DFT results

trigonal GaB<sub>3</sub>N<sub>2</sub>P<sub>2</sub> [P3m1] (cell parameters taken from AlB<sub>3</sub>N<sub>2</sub>P<sub>2</sub>) was studied in rev-vdW-DF2, where its calculated lowest direct band-gap energy E<sub>dir</sub> equals 0.644 eV.